Computed values

Within TASK, In on the Ge site in Ge1 S2 [P42/nmc] (1/18 substitution) is found to have a maximum site-projected spin moment of 0.062 μB.
C4 Mo1 Ti2 Zr2 [Cm] was studied in MACE-MPA-0 (machine-learned potential), where its G_Hill equals 129.6 GPa, its Hill Young's modulus EH equals 319.9 GPa, its highest Γ-point phonon frequency of the simulation cell equals 701.7 cm⁻¹, its mixing energy relative to Ti4MoC4 and Zr4MoC4 in the I4/m structure equals 53.96 meV atom⁻¹, its Poisson's ratio (Hill) equals 0.234 and its longitudinal wave velocity of the polycrystalline aggregate equals 7.762 km s⁻¹.
Zr on the Ti site in S3 Ti1 [P21/m] (1/8 substitution) was studied in rev-vdW-DF2, where its energy of substitution equals -0.83 eV.
Fe1 Mn2 Ni1 [I-4m2] was studied in SevenNet-l3i5 (machine-learned potential) (remark: doubtful: it relaxed to a cell whose proportions differ from the given one's by over 8%; without LO-TO splitting), where its ω_max(Γ) equals 279 cm⁻¹.
Neutral interstitial S in In1 S2 Y4 [P21/m] (supercell size: 28 atoms, reference: pure elements) was studied in DFT-r2SCAN, where its defect formation energy equals -2.22 eV.
Ga2 S2 Se1 [I41md] was studied in PBEsol+D3(BJ), where its calculated VBM–CBM gap equals 2.30 eV.
Within r2SCAN+SOC, the (100) surface plane of Ge1 Mo1 Si1 [P4/nmm] (5.1 Å slab) is found to have a work function φ of 4.53 eV.
Co4 In1 Se8 [I-4m2] was studied in DFT-r2SCAN, where its a-axis lattice constant equals 7.236 Å and its cell length c equals 10.23 Å.
Al2 Au6 Cu1 [Fmmm] was studied in vdW-DF2, where its density of states within about 0.2 eV of the Fermi energy equals 0.278 states/eV per atom.
Within DFT-r2SCAN, Hf on the Nb site in C4 Nb2 Ta1 V1 [P4/mmm] (1/8 substitution) (remark: doubtful: the cells may differ in a second way, such as a distortion that only some of them made, so their differences needn't come from the stated change) is found to have a density of states within about 0.4 eV of the Fermi energy of 0.423 states/eV per atom.
Cu on the Ru site in Al4 Ni2 Rh1 Ru1 [P4/mmm] (1/4 substitution) was studied in optB86b-vdW, where its density of states within about 0.4 eV of the Fermi energy equals 0.435 states/eV per atom.
Within DFT-PBEsol, the (010) surface of Ca2MnBiO6 [C2/m] (5.6 Å film) (remark: not the ground state) is found to have an E_vac − E_CBM of 4.39 eV.